compound	space group	system	functional	remark	result
gaseous CuCp	-	name: (cyclopentadienyl)copper	PBE0-D3(BJ)//ωB97X-D3(BJ)	not checked against measurements; a structure keeps a stray imaginary mode	AEA 0.87 eV; anion vertical detachment energy 1.20 eV
β-Si3N4	P6_3/m, #176	Al dopant on a Si site adjacent to a N monovacancy, lowest formation energy configuration for each q	HSE06	not checked against measurements	relaxation volume at charge -1, Fermi level at the top of the valence band 1.8 Å³; relaxation volume of the defect with charge -1, electron chemical potential at the CBM -0.4 Å³
gas-phase dissociative electron attachment e⁻ + BCl2(SMe) → BCl2⁻ + SMe	-	-	PBE0-D3(BJ)//ωB97X-D3(BJ)	not checked against measurements	thermodynamic threshold energy at 0 K 3.18 eV
Dy2O3	Ia-3, #206	W at an interstitial site	r2SCAN with HSE06 band edges	a lower state may be missing; an unsure finite-size correction; a charge may not be stable; such peaks were too low in GaN	emission peak energy for radiative hole capture in charge state +2 2.28 eV
substitutional S at the Co site 3.0 Å below the Co/Si-terminated CoSi(100) surface	-	S displaced from the lattice site after relaxation	rev-vdW-DF2	this method missed its lab check on pure metals	seg. energy (ref. like site at depth 4.3 Å, negative favors this site) -0.84 eV
substitutional F at the O site in amorphous InGaZnO4	-	O site, original bond lengths 1.83 Å (Ga) and 2.11, 2.18, 2.27 Å (In)	HSE06	a learned potential made the glass; not checked against measurements; one site in one model; includes a lasting rearrangement of the glass	(+/−) transition level below the conduction band -0.84 eV
SiH2Cl on the (110) surface of molybdenum	-	-	optB88-vdW//rev-vdW-DF2	the same calculation in rev-vdW-DF2 missed its lab check; some starts fell apart, so it may be short-lived	formation energy (gas-phase references: SiH4, HCl, H2) -2.84 eV
MoP	P-6m2, #187	free-standing 1.75 nm thick (0001) film, 11 atomic layers, Mo-terminated on both sides, ordered N adlayer of 5.5 atoms/nm² on the top surface	PBEsol on rescaled r2SCAN geometries	not checked against measurements	nitrogen adsorption energy ΔE_ads per adatom (referenced to ½ N2, negative if favorable, without zero-point correction) -2.05 eV
Cu	Fm-3m, #225	cleavage on the (310) plane, cleaved between atomic layers spaced 0.56 Å apart	r2SCAN+rVV10 on r2SCAN geometries	not checked against measurements	relaxed work of separation W_sep in the 1×1 surface cell (both surfaces combined) 4.40 J/m²; unrelaxed cleavage energy (total for both faces) 4.53 J/m²; peak cohesive stress in unrelaxed cleavage, approximated by the stress at r2SCAN's peak-stress opening 24.7 GPa
gaseous BF2I	-	name: difluoroiodoborane	r2SCAN-D4//ωB97X-D3(BJ)	this method's mean absolute error is over its lab check's limit	ionisation energy (vertical) 10.36 eV
gaseous Ti(C5Me5)	-	name: (pentamethylcyclopentadienyl)titanium	ωB97X-D3(BJ)	a ground state's spin is unsure	zero-point energy E_ZP 6.056 eV
reactant complex of the gas-phase reaction Zr(N(CH3)2)4 + Si(OH)(NH2)3 → Zr(OSi(NH2)3)(N(CH3)2)3 + HN(CH3)2	-	singlet; second reactant: a molecular model of a silanol on nitride; surface modeled: silicon nitride	ωB97X-D3(BJ)	-	H–N separation for the bond created by the reaction 1.86 Å; bond order (Mayer) of the H–N bond formed on going from reactants to products 0.07
initially clean α-Al2O3(0001) surface with 5.1 O atoms per nm² each replaced by 2 F	-	reaction O(surface) + F2(g) → 2 F(surface) + 1/2 O2(g), lateral cell area of 1.37 nm²	RPBE//r2SCAN+rVV10	not checked against measurements	cumulative average reaction energy up to this coverage, starting from zero -5.31 eV
elementary step Al(CH3CH(CH2)CH3)2I* → Al(CH3CH(CH2)CH3)2* + I* over the Al–Sc-terminated (111) surface of Al3Sc	-	-	harmonic transition-state theory on r2SCAN+rVV10//rev-vdW-DF2	the same calculation in rev-vdW-DF2 missed its lab check on barriers	log10 of the reverse rate constant in s⁻¹ at 300 °C, per site at unit coverages 9.5; base-10 logarithm of the reactive sticking coefficient at 300 °C 0.0
gaseous HfCpH	-	name: (cyclopentadienyl)hydridohafnium	ωB97M-V without VV10//ωB97X-D3(BJ)	a ground state's spin is unsure; spin-contaminated; a structure keeps a stray imaginary mode	permanent electric dipole moment 2.55 D
Magnéli phase Ti5O9	-	-	rev-vdW-DF2	not checked against measurements; its phonons are doubtful; open d shells are described poorly without a U	harmonic formation enthalpy at 298 K relative to solid Ti and gaseous O2 at 1 bar -3.164 eV per atom
gaseous NiClBr	-	name: bromochloronickel	ωB97M-V without VV10//ωB97X-D3(BJ)	not checked against measurements	mean electronic polarisability at zero frequency 9.57 Å³
cerium-doped ZrO2 in the polar Pca2_1 phase, Ce on 12.5% of cation sites	-	(001)-oriented film, ε = -2% (biaxial), one Zr28Ce4O64 special quasirandom structure, monodomain, x1 along the long cell axis, x3 along P referenced to fluorite	r²SCAN	not checked against measurements	elastic stiffness constant C11 399 GPa; elastic stiffness constant C22 386 GPa; elastic stiffness constant C33 406 GPa; elastic stiffness constant C23 152 GPa; elastic stiffness constant C13 137 GPa; elastic stiffness constant C12 181 GPa
In2O3 (Ia-3) doped on In sites at an atomic ratio Mo/(Mo + In) = 6.25% (1.9×10²¹ cm⁻³)	-	periodic array of neutral dopants, site beside 6 O, at the undoped r2SCAN lattice, site symmetry -3	r²SCAN	not checked against measurements; another form is close in energy, and other methods may prefer it; dopant states pin the Fermi level, so the carrier count is an estimate	SOC-induced change in E_F − E_CBM (undoped host, rigid-band approximation, same electron concentration) -0.001 eV
Sn at the coherent Cu(111)–2 ML h-BN interface	-	area per solute 0.66 nm², supercell with 1:1 surface cells, rotation angle 0°, in-plane strains in BN of 0.7% and 0.7%	rev-vdW-DF2	not checked against measurements; an idealized interface, with no sites tried inside the BN	min E_seg vs. substitutional solute in bulk Cu (E_seg < 0: segregation favored) -1.00 eV
RhAl	Pm-3m, #221	off-center H on Rh's site	LAK + defect scattering theory	not checked against measurements	residual resistivity per atomic percent in the dilute limit 10.1 μΩ cm per at.%
reaction CH3C(C)C(CH)CH3* + O* → CH3C(C)C(C)CH3* + OH* on the Ru(10-11) surface	-	-	harmonic transition-state theory on rev-vdW-DF2	this method missed its lab check on barriers	log10(k_f/s⁻¹) at 200 °C, per site at unit coverages -0.2; log10(k_f/s⁻¹) at 300 °C, per site at unit coverages 2.1; log10(k_f/s⁻¹) at 400 °C, per site at unit coverages 3.8; log10 of the reverse rate constant in s⁻¹ at 300 °C, per site at unit coverages 2.4
clean W(110) surface	-	WCl5 adsorbed on a full inhibitor layer of butanethiol (bound by BuSH → C4H9* + S* + ½ H2; 2.7 per nm²), lateral cell area: 1.48 nm²	transition-state theory on r2SCAN+rVV10	not checked against measurements; it binds more strongly between the inhibitors; the adsorbed precursor is ionized, so this holds only at about one per cell; with estimated vibrations	Arrhenius activation energy E_a,des for desorption of the intact molecule, T = 400 °C 1.39 eV; log10 of the frequency factor for molecular desorption in s⁻¹ at 400 °C 17.0; base-10 logarithm of the rate constant for desorption of the intact molecule in s⁻¹ at 250 °C 3.5; base-10 logarithm of the rate constant for desorption of the intact molecule in s⁻¹ at 400 °C 6.5; base-10 logarithm of the rate constant for desorption of the intact molecule in s⁻¹ at 550 °C 8.4
rutile-structured TiO2 with Ti-site Ce substitution (3 in 8 f.u.)	-	one SQS supercell relaxed to zero stress, C2 symmetry	r2SCAN+rVV10	not checked against measurements	effective coordination number of Ce 5.9; maximum deviation of cerium from its ideal crystallographic position 0.30 Å; maximum deviation of oxygen from its ideal crystallographic position 0.40 Å